compound & space group & system & method & result \\
\hline
trigonal PdRh$_2$ intermetallic & P$\bar{3}$m1, no. 164 & - & DFT-r2SCAN & theoretical band gap 0.00 eV \\
Rb2KAu3Bi2 & R-3m & at 1 GPa & MACE-MPA-0 (machine-learned potential) & volume 33.1 Å³ per atom \\